DFT results

| crystal | theory | result |
|---|---|---|
| +0.45%-strained Si with Ga concentration 1×10¹³ cm⁻³ | VASP (PBEsol) | binding energy 41.0 meV; freeze-out temperature 48.0 K |
| InP with 3×10¹⁶ cm⁻³ Cd at −0.25% strain | VASP (r2SCAN) | binding energy 47.0 meV; rms radius 2.32 nm; freeze-out temperature 130 K |
| GaP:Mg (N_Mg = 1×10¹⁵ cm⁻³, ε = +0.5%) | VASP (r2SCAN) | binding energy 45.5 meV; rms radius 2.47 nm |
| GaAs containing 1×10¹³ Ge atoms/cm³ and strained by +0.45% | effective-mass theory with HSE06 parameters and dopant level | binding energy 27.4 meV; rms radius 3.52 nm |
| InP with 1.2×10¹⁵ cm⁻³ Zn at +0.52% strain | VASP (r2SCAN) | binding energy 38.9 meV; rms radius 2.60 nm; freeze-out temperature 74.9 K |